First-principles data

amorphous InGaZnO4, O atom (bonded to 3 In; 3.42 Å from the defect) at interstitial H (charge -1; as a hydroxyl; nearest metals In at 2.5 Å, In at 2.5 Å, In at 2.6 Å, Zn at 2.9 Å and Ga at 3.1 Å) by LAK on r2SCAN geometries (remark: such values missed their lab check; a learned potential made the glass; metals trap two of the electrons, and in HSE06 such forms are almost never as stable as charge +1; includes a lasting rearrangement of the glass) -> nuclear quadrupole coupling constant C_Q of ¹⁷O 4.76 MHz
an O vacancy with added H near the interface of amorphous SiO2 on amorphous InGaZnO4, 0.8 Å into the amorphous InGaZnO4 from interface 1 by HSE06 (remark: one site in one model; one charge is only metastable; the passivant doesn't stay bonded at the defect; includes a wider rearrangement of the stack; this method missed its lab check) -> thermodynamic charge-state transition energy (+3/+1) measured from the valence band top of amorphous InGaZnO4 2.70 eV
pristine α-Al2O3(0001), surface Al atom (bonded to 3 O, and to Cl of the adsorbate; 0.4 Å above the adsorbate-free surface's top heavy atom; one of 3 alike) beside reacted NbCl5 (split into Cl4Nb (on Al and O) and Cl (on Al)), θ = 0.73 nm⁻² by r2SCAN ΔSCF on r2SCAN+rVV10 geometries (remark: its lab check passed, but had no case like this; other products may be lower) -> Al 2p3/2 chemical shift referenced to the substrate's own Al 2p3/2 line 0.32 eV, initial-state contribution to the substrate-referenced aluminum 2p3/2 binding-energy shift 0.13 eV, ΔBE_final(Al 2p3/2) vs. substrate peak 0.19 eV
solid Ga(CH2SiMe3)3 (CH2SiMe3 has SMILES C[Si](C)(C)[CH2-]), molecular crystal, SG P-1, 2 f.u./primitive cell, hypothetical packing modeled on the In analog by PBE0-D4//rev-vdW-DF2 (remark: the same calculation in rev-vdW-DF2 missed its lab check on differences between like compounds) -> electronic sublimation energy (no vibrational corrections) 98.4 kJ mol⁻¹, latent heat of sublimation at 298 K, estimated by subtracting 2RT from the static energy 93.4 kJ mol⁻¹, static sublimation energy (D4 dispersion term only) 133.3 kJ mol⁻¹
beta-trisilicon tetranitride, Pb_{Si} defect, minimum-energy configuration at every charge state by r2SCAN (remark: not checked against measurements) -> algebraically smallest eigenvalue of Pij, the elastic dipole tensor, in the -2 charge state with EF at the valence-band edge (positive if the crystal expands) 9.8 eV, middle principal elastic dipole moment at charge -2, Fermi level at VBM (sign convention: positive expands the crystal) 11.3 eV, P1 in the -2 charge state for EF = Ev (elastic dipole principal values ordered P1 ≥ P2 ≥ P3, positive for dilatation of the crystal) 35.6 eV
elementary step Si3H8(ads) + Cl(ads) → SiH3SiH2SiH2(ads) + HCl(ads) on the Si-terminated (111) surface of CoSi2 by harmonic transition-state theory on RPBE//rev-vdW-DF2 (remark: an adsorbed state has a lower form, perhaps behind a barrier; a lower path, on which other bonds change too, may exist; a lower minimum lies just before the saddle; DFT didn't follow the whole path) -> log10 of the forward rate coefficient in s⁻¹ per surface site at 200 °C, for unit coverages of the reactants 2.1, log10 of the forward rate coefficient in s⁻¹ per surface site at 300 °C, for unit coverages of the reactants 3.8, log10 of the forward rate coefficient in s⁻¹ per surface site at 400 °C, for unit coverages of the reactants 5.1
iridium-doped penta-PdS2 monolayer, iridium on the palladium site, free-standing by HSE06 (remark: a hybrid suits the metal reservoir poorly; a lower bound, as the guest's own compounds aren't counted; not checked against measurements) -> formation energy in charge state 0, S-rich conditions, with Ir in equilibrium with fcc Ir -0.17 eV, formation energy in charge state 0, Pd-rich conditions, with Ir in equilibrium with fcc Ir 1.11 eV
Si(100)-(2×1), with one Cl on each dimer atom, reaction GeH4 → GeH3* + H* (opening one of the surface's Si-Si bonds), 1.18 nm² cell, gas at 10 Pa by transition-state theory on ωB97M-V//r2SCAN+rVV10 (remark: r2SCAN+rVV10 missed its lab check on sticking probabilities; an approximate top, which may be no true saddle) -> log10(k/s⁻¹) from the adsorbed state at 250 °C -11.0
H-doped InGaZnO4 (R3m, 1.56% of O sites, 7.7×10²⁰ cm⁻³), crystal with Ga and Zn in separate layers, periodic array of neutral dopants, site beside 1 Ga and 3 Zn, at the undoped r2SCAN lattice, no spin-orbit coupling by LAK on r2SCAN geometries (remark: not checked against measurements) -> number of free electrons per dopant atom 1
layer of N,N'-dimethylacetamidinate adsorbed on Ru(10-15), 1.69 nm² cell, Me-amd: N,N'-dimethylacetamidinate by rev-vdW-DF2 (remark: not checked against measurements; a forced packing, past saturation) -> adlayer energy of formation normalized per adsorbate, 4.7 adsorbates per nm², reference gases CH4, NH3 and H2 3.71 eV
Al-terminated θ-CuAl2(100) with one adsorbed Cl atom per cell, cut with its top layer 1.09 Å above the next (Al) layer, 115 Å² surface cell by PBEsol + Boltzmann transport (remark: the same calculation in r2SCAN missed its lab check on pure metals; the bare face reconstructs in this cell; includes a change of the whole surface's reconstruction) -> diffuse scattering fraction 1 - p (0 for specular scattering) 0.465, direction-averaged (ρ − ρ_bulk)·d per surface of a thick film 6.57 μΩ cm nm, Δρ·d per surface, thick-film limit, I ∥ [001] 5.28 μΩ cm nm, Δρ·d per surface, thick-film limit, I ∥ [010] 7.85 μΩ cm nm, non-specular (diffuse) scattering cross section per defect 0.0 Å², defect-induced increase in the resistivity-thickness product, scaled to a defect density of 1 nm⁻² 0.00 μΩ cm nm
monoclinic HfO2 (space group P21/c), Rh on Hf's site, net spin 1 μB at charge -4 and 0 μB at charge -5 by DD-r2SCAN + one-dimensional multiphonon theory with HSE06 coupling (remark: one charge is never the lowest (negative U); the repulsion is overstated; such values missed their lab check badly, and real capture can be far faster) -> σn(T = 300 K) for direct multiphonon capture of an electron at a defect of charge -4 7.6e-23 cm²